When a regular Si–Si bond carrying 2 additional F atoms, near the SiO2/Si-strained Si0.75Ge0.25(001) interface (1.5 Å into the Si0.75Ge0.25 from interface 1) is calculated with HISS (remark: one site in one model; one charge is only metastable; includes a wider rearrangement of the stack; its depth differs with its charge; the same calculation in HSE06 missed its lab check), the (+2/0) charge transition level above the VBM of Si0.75Ge0.25 is -0.19 eV and the (+1/0) charge transition level above the VBM of Si0.75Ge0.25 is -0.49 eV.